Simulation summary

In2Ga11N8 [R3m] (no spin) was studied in r2SCAN meta-GGA, where its D_calc equals 6.24 g/cm3, its atomization energy per atom equals 3.98 eV atom⁻¹ and its DOS at the Fermi level equals 0.07 per eV per atom.
Within r2SCAN meta-GGA, Be2InSi2N5 [Pna21] is found to have a D_calc of 4.51 g/cm3, a decomposition energy (negative if stable) of 76 meV/atom and an atomization energy per atom of 5.39 eV atom⁻¹.
Zr2Sb2O7 [P42/ncm] was studied in r2SCAN meta-GGA, where its G-modulus equals 55 GPa and its modulus of elasticity in tension equals 148 GPa.
Within r2SCAN+rVV10, a (10-13)-oriented surface of LiZn2ScS4 [P3m1] (remark: may be polar) is found to have a γ_surf of 0.75 J m-2.
ZrAuGa [F-43m] was studied in r2SCAN meta-GGA, where its formation energy equals -0.65 eV atom⁻¹.
Within r2SCAN meta-GGA, Sr-åkermanite (Sr2MgSi2O7) is found to have a G-modulus of 48 GPa and a modulus of elasticity in tension of 123 GPa.
MoRu7 [P-6m2] was studied in anisotropic Eliashberg theory in r2SCAN, where its r2SCAN superconducting critical temperature from the anisotropic Eliashberg equations equals 2.7 K.
Within r2SCAN meta-GGA, Os3O5(OH) [Pmn21] is found to have a formation energy of -0.89 eV atom⁻¹.
Within DD-r2SCANH with spin-orbit coupling, Mg2NbN3 [R3c] is found to have a calculated E_gap of 2.79 eV.
Within rev-vdW-DF2, AlPS4 [P-42c] is found to have a D_calc of 2.15 g/cm3 and a decomposition energy (negative if stable) of -4 meV/atom.
Within r2SCAN+rVV10, V3Te2Se [Cmcm] is found to have a net magnetization of 0.00 μB/atom.
KSnNb2N5 [Pnma] (no spin) was studied in r2SCAN meta-GGA, where its formation energy equals -0.69 eV atom⁻¹.
Within r2SCAN meta-GGA, TbInSiO5 [C2/c] is found to have a D_calc of 6.42 g/cm3 and a decomposition energy (negative if stable) of 70 meV/atom.
Within r2SCAN meta-GGA, Sr2Ca2MnTiGe2O12 [P1] is found to have a maximum on-site magnetic moment of 2.44 μB and an energy of the lowest non-ferromagnetic order relative to the ferromagnetic state of -11 meV per magnetic atom.
Within r2SCAN meta-GGA, ScTiCo6 [Fm-3m] is found to have a G-modulus of 61 GPa and a modulus of elasticity in tension of 164 GPa.
Within r2SCAN meta-GGA, Fe2GeO5 [I41/amd] is found to have a volume of 12.0 A^3/atom.
Within spin-polarised G0W0 from r2SCAN, FeV(BO3)2 [R-3] (start: r²SCAN) is found to have a lowest empty d level relative to the conduction band minimum (G0W0 on top of r²SCAN) of 0.00 eV.
Within r2SCAN meta-GGA, Hf2Mo2N [P3] is found to have a formation energy of -0.81 eV atom⁻¹.
Ti2FeCoSi [Cm] was studied in r2SCAN meta-GGA, where its maximum on-site magnetic moment equals 2.15 μB.
Within HSE06 hybrid DFT, SrO2 [Cmmm] is found to have a calculated E_gap of 4.75 eV.
Within r2SCAN+rVV10, NaBaB11C [Imm2] is found to have a D_calc of 3.34 g/cm3 and an atomization energy per atom of 6.05 eV atom⁻¹.
The (210) surface of LiH [F-43m] was studied in r2SCAN+rVV10, where its γ_surf equals 0.73 J m-2.
NiTi3N4 [P21/m] was studied in r2SCAN meta-GGA, where its bulk modulus K equals 237 GPa.
NiTa2O6 [Pnnm] was studied in r2SCAN+U, where its formation energy equals -2.76 eV atom⁻¹.